Ir₃Co₄ (112̄0) surface (R3̄m, no. 166), slab thickness = 6.6 Å; r²SCAN; largest atomic spin magnetic moment: 2.175 μ_B
Ge₆C (C2/m, no. 12), antimony on the germanium site (SbGe) (site 5 of 6), substitution level 1/24; optB88-vdW; mean density of states in a window of roughly ±0.4 eV centred on EF: 0.106 states/eV per atom
Fe₂CoNi₄ (110) surface (I4/mmm, no. 139), slab thickness = 7.0 Å; PBEsol; mean density of states in a window of roughly ±0.2 eV centred on EF: 1.312 states/eV per atom; near-EF spin polarization: -69.79 %; largest atomic spin magnetic moment: 2.925 μ_B
molybdenum oxytrichloride (MoOCl₃) (C2, no. 5); HSE06 (remark: doubtful); theoretical largest eigenvalue gap in the neighborhood of the Fermi level: 1.754 eV
CsKCd₂P₂ (P3̄m1, no. 164); r²SCAN; formation energy per atom: -0.46 eV atom⁻¹
V₁₆SiC₄ (C2/m, no. 12); BLYP; mean density of states in a window of roughly ±0.4 eV centred on EF: 0.815 states/eV per atom
Hg₂As₃Br (C2/c, no. 15), gallium on the mercury site (GaHg), substitution level 1/12; r²SCAN; theoretical largest eigenvalue gap in the neighborhood of the Fermi level: 1.126 eV; theoretical energy of the lowest unoccupied state relative to the highest occupied state: 0.000 eV
β-selenium(IV) oxide, titanium on the selenium site (TiSe) (site 2 of 2), substitution level 1/8; rVV10; substitution energy: -6.03 eV
YPd₅Ga (P4/mmm, no. 123); r²SCAN; mean density of states in a window of roughly ±0.4 eV centred on EF: 0.361 states/eV per atom
Ba3W2O9 (R-3c); PBEsol; theoretical largest eigenvalue gap in the neighborhood of the Fermi level: 3.502 eV; theoretical energy of the lowest unoccupied state relative to the highest occupied state: 3.502 eV
Mg2PdSn2 (I41/amd), (001) surface, 9.8 Å film; HISS (remark: doubtful: it includes the strain energy of another functional's geometry); surface formation energy: 0.87 J m-2
Ru₅Rh (100) surface (C2/m, no. 12), slab thickness = 14.1 Å; PBEsol; surface formation energy: 3.37 J m-2
Ru3Ta3Ni2 (P4mm); r²SCAN; atomic volume: 14.5 Å3/atom
MnIrPtGa (I4̄m2, no. 119), gold on the iridium site (AuIr), substitution level 1/8; r²SCAN; mean density of states in a window of roughly ±0.4 eV centred on EF: 0.264 states/eV per atom; net spin magnetisation per cell: 0.000 μ_B; largest atomic spin magnetic moment: 4.018 μ_B
CaGeSeO₆ (P312, no. 149); r²SCAN+D3(BJ); formation energy per atom: -1.78 eV atom⁻¹
BaGa₂Se₄ (Cccm, no. 66); r²SCAN+D3(BJ); atomic volume: 28.7 Å3/atom
BeZn₃SeTe₃ (Cm, no. 8); r²SCAN; θD from elastic constants: 259.0 K
Nb₂Te₃ (P2₁/m, no. 11), neutral missing tellurium atom (VTe) (5-fold site), 30-site supercell; PBEsol (remark: doubtful: it relaxed to a cell whose proportions differ from the given one's by over 8%); mean density of states in a window of roughly ±0.4 eV centred on EF: 0.525 states/eV per atom
Ru₂CoCuAl₂ (P4/mmm, no. 123); HSE06; mean density of states in a window of roughly ±0.2 eV centred on EF: 0.666 states/eV per atom
Sr₂GeS₄ (Fddd, no. 70); PET-OMat-S (machine-learned potential); arithmetic mean of the Voigt and Reuss shear moduli: 21.06 GPa; Hill Young's modulus EH: 52.97 GPa; Γ-point frequency of the computational cell's topmost phonon branch: 377.6 cm-1; isotropic Poisson ratio (VRH): 0.258; polycrystalline longitudinal sound velocity: 4.536 km s⁻¹; speed of sound (shear waves, polycrystal): 2.592 km s⁻¹
Ca₂Pd₃Au (R3̄m, no. 166), neutral missing calcium atom (VCa), 24 atoms per supercell, pure elements as reference; PBEsol; energy of formation: 2.16 eV
Rh₄NiSi₂ (R3̄m, no. 166), neutral silicon on the nickel site (SiNi), 28 atoms per supercell, pure elements as reference; r²SCAN+rVV10; energy of formation: -1.79 eV
BaCaLaN₂ (P2/m, no. 10); r²SCAN+rVV10; mean density of states in a window of roughly ±0.4 eV centred on EF: 0.255 states/eV per atom
ScZrSe, (101) film, about 10 Å thick (on the ordered crystal's own axes); MS-B86bl; WF: 3.31 eV
Na₂Li₂CaBi₂ (112̄0) surface (R3̄m, no. 166), slab thickness = 12.3 Å; HSE12; theoretical Eg (direct): 1.131 eV
valentinite (antimony(III) oxide), (001)-oriented surface, slab thickness = 10.8 Å; MACE-MPA-0 (machine-learned potential); surface formation energy: 0.61 J m-2
InGa3AlP5 (Imm2), (100) surface, 7.8 Å film; HSE06 (remark: doubtful: it includes the strain energy of another functional's geometry); surface formation energy: 0.82 J m-2
Pb₄Sn₂SeTe₅ (P3m1, no. 156), germanium on the lead site (GePb) (site 4 of 4), substitution level 1/12; HISS+SOC; theoretical largest eigenvalue gap in the neighborhood of the Fermi level: 0.543 eV; theoretical energy of the lowest unoccupied state relative to the highest occupied state: 0.543 eV
In₄AlP₂Sb₃ (P1, no. 1), neutral missing phosphorus atom (VP) (next to 4 In), 30-site supercell; r²SCAN; avg. 1NN radial relaxation around the defect (+ outward, − inward): -0.319 angstrom; largest host-atom relaxation distance: 0.734 angstrom
L12 TiRh₃, gold on the rhodium site (AuRh), substitution level 1/24; HSE06; mean density of states in a window of roughly ±0.4 eV centred on EF: 0.524 states/eV per atom
Y₂Ni₈InSnAl₄ (C2/m, no. 12); PET-OMat-S (machine-learned potential); arithmetic mean of the Voigt and Reuss shear moduli: 36.66 GPa; Hill Young's modulus EH: 96.85 GPa; Γ-point frequency of the computational cell's topmost phonon branch: 350.8 cm-1; YNi₄SnAl₂–YNi₄InAl₂ mixing energy (R3̄m endmembers as reference): 0.820 meV per atom; isotropic Poisson ratio (VRH): 0.321; polycrystalline longitudinal sound velocity: 4.618 km s⁻¹
Na3WO3F3 (R3); PET-MAD-S 1.6 (machine-learned potential); bulk modulus: 52 GPa